HSE06 predicts that a Be–As defect pair (BeGa–AsGa) in zincblende gallium arsenide (charge 0, spin 1/2, about Cs symmetry, nucleus: Ga with 4 As at 2.45 to 2.46 Å, 14.16 Å from the atom with the most spin) has a net spin on the atom (in its Voronoi cell) of 0.005 electrons, a net s spin on the atom (in its PAW sphere) of 0.002 electrons and a net p spin on the atom (in its PAW sphere) of 0.002 electrons.
DD-PBE0 on HSE06 geometries gives an Y–F defect pair (YZr–FO) in baddeleyite (zirconium dioxide) (charge +1, spin 1/2, on the O site with 3 Zr at a mean 2.09 Å, about C1 symmetry, nucleus: Y with 6 O at 2.17 to 2.40 Å and 1 F at 2.23 Å, part of the defect, 2.4 Å from the atom with the most spin) a net spin on the atom (in its Voronoi cell) of -0.001 electrons.
PBEsol on HSE06 geometries gives a Ta–Ga defect pair (TaSn–GaSn) in rutile tin dioxide (space group P4_2/mnm) (charge +1, spin 1/2, about Cs symmetry, nucleus: Sn with 6 O at 2.03 to 2.21 Å, 2.21 Å from the atom with the most spin) a net spin on the atom (in its Voronoi cell) of -0.005 electrons.
PBEsol on HSE06 geometries predicts that a Se–Se defect pair (SeSi–SeSi) in diamond cubic silicon (charge +1, spin 1/2, about D3d symmetry, nucleus: Si with 4 Si at 2.35 to 2.37 Å, 2.35 Å from the atom with the most spin, mean of 12 alike) (remark: probably depends on the cell's size; sensitive to the k-mesh) has a net spin on the atom (in its Voronoi cell) of 0.009 electrons.
DD-PBE0 on HSE06 geometries predicts that a substitutional Ag impurity (AgC) in diamond (carbon) (charge +2, spin 1/2, about C3v symmetry, nucleus: Ag with 12 C at 1.89 to 2.56 Å, part of the defect, 1.89 Å from the atom with the most spin) has a net spin on the atom (in its Voronoi cell) of 0.136 electrons.
PBEsol on HSE06 geometries predicts that a Cl–As defect pair (ClC–AsSi) in 4H-silicon carbide (4H polytype, charge +1, spin 1/2, on the hexagonal site of C and the hexagonal site of Si, about Cs symmetry, nucleus: Si with 3 C at 1.83 Å and 1 Cl at 2.45 Å, with the most spin) has a net spin on the atom (in its Voronoi cell) of 0.235 electrons.
PBEsol on HSE06 geometries predicts that a Zr–Ti defect pair (ZrAl–TiAl) in wurtzite aluminum nitride (space group P6_3mc) (charge -1, spin 1/2, about Cs symmetry, nucleus: Zr with 5 N at 2.09 to 2.59 Å, part of the defect and with the most spin) (remark: the ground state is unsure) has a net spin on the atom (in its Voronoi cell) of 0.285 electrons.
HSE06 gives Mo on Al's site in alpha-Al2O3 (space group R-3c) (charge +2, spin 1/2, about C1 symmetry, nucleus: Mo with 6 O at 1.81 to 2.02 Å, part of the defect and with the most spin) a net spin on the atom (in its Voronoi cell) of 0.784 electrons, a net s spin on the atom (in its PAW sphere) of 0.003 electrons, a net d spin on the atom (in its PAW sphere) of 0.747 electrons and a net f spin on the atom (in its PAW sphere) of 0.001 electrons.
DD-PBE0 on HSE06 geometries predicts that Al on Y's site next to Al on Y's site in cubic Y2O3 (space group Ia-3) (charge -1, spin 1/2, on the Y site with 6 O at a mean 2.28 Å and the Y site with 6 O at a mean 2.28 Å, about C1 symmetry, nucleus: Y with 6 O at 2.21 to 2.41 Å, with the most spin) has a net spin on the atom (in its Voronoi cell) of 0.199 electrons.
r²SCAN on HSE06 geometries gives Zn substituting for Si (ZnSi) in zincblende Si0.5Ge0.5 (space group F-43m) (an ordered alloy, charge 0, spin 1, about C3v symmetry, nucleus: Zn with 4 Ge at 2.37 to 2.46 Å, part of the defect, 2.46 Å from the atom with the most spin) (remark: probably depends on the cell's size) a net spin on the atom (in its Voronoi cell) of 0.133 electrons.
HSE06 predicts that a Ta–Sr defect pair (TaHf–SrHf) in ordered Hf0.5Zr0.5O2 (space group Pc) (polar orthorhombic phase, Hf and Zr in alternate (001) planes, charge -2, spin 1/2, about C1 symmetry, nucleus: Ta with 7 O at 2.02 to 2.33 Å, part of the defect and with the most spin) has a net spin on the atom (in its Voronoi cell) of 0.689 electrons, a net s spin on the atom (in its PAW sphere) of 0.083 electrons, a net p spin on the atom (in its PAW sphere) of 0.001 electrons, a net d spin on the atom (in its PAW sphere) of 0.684 electrons and a net f spin on the atom (in its PAW sphere) of 0.001 electrons.
PBEsol on HSE06 geometries gives a Ti–F defect pair (TiHf–FO) in HfO2 (hafnia) (space group Pca2_1) (charge 0, spin 1/2, on the O site with 3 Hf at a mean 2.10 Å, about C1 symmetry, nucleus: Hf with 7 O at 2.04 to 2.24 Å, 3.9 Å from the atom with the most spin) (remark: the electron may be partly the host's own) a net spin on the atom (in its Voronoi cell) of 0.004 electrons.
HSE06 predicts that a Ti–Si defect pair (TiHf–SiHf) in hafnon (hafnium silicate) (charge -1, spin 1/2, about Cs symmetry, nucleus: Si with 4 O at 1.62 to 1.63 Å, 3.41 Å from the atom with the most spin) has a net spin on the atom (in its Voronoi cell) of 0.002 electrons, a net s spin on the atom (in its PAW sphere) of 0.001 electrons and a net p spin on the atom (in its PAW sphere) of 0.001 electrons.
r²SCAN on HSE06 geometries gives a Sc–Fe defect pair (ScGa–FeGa) in alpha-gallium nitride (charge 0, spin 5/2, about C1 symmetry, nucleus: Fe with 4 N at 1.94 to 1.97 Å, part of the defect and with the most spin) a net spin on the atom (in its Voronoi cell) of 3.972 electrons.
DD-PBE0 on HSE06 geometries predicts that a Ga–Mg defect pair (Ga_i–Mg_Ga) in monoclinic gallium(III) oxide (charge +1, spin 1/2, on the Ga site with 6 O at a mean 2.00 Å, about C1 symmetry, nucleus: Mg with 6 O at 2.01 to 2.17 Å, part of the defect, 3.22 Å from the atom with the most spin) (remark: this charge is never the stable one) has a net spin on the atom (in its Voronoi cell) of 0.000 electrons.
r²SCAN on HSE06 geometries predicts that Se on P's site next to a vacancy of In in zinc-blende InP (space group F-43m) (charge -1, spin 1/2, about Cs symmetry, nucleus: In with 4 P at 2.53 to 2.60 Å, 6.39 Å from the atom with the most spin, mean of 2 alike) has a net spin on the atom (in its Voronoi cell) of 0.007 electrons.